DFT results

BLYP+D3(BJ) gives tetragonal Na4H3F [P4/mmm, #123] (+1.5% shear, axes [110] and [001]) a strain energy of 0.229 meV per atom and a shearing stress (τ) of 0.403 GPa.
PBE+D3 predicts that MgLu2S4 thiospinel (relaxed from Fd-3m) (remark: doubtful: it includes the strain energy of another functional's geometry) has a relative total energy (I41/amd phase taken as zero) of -0.120 meV per atom.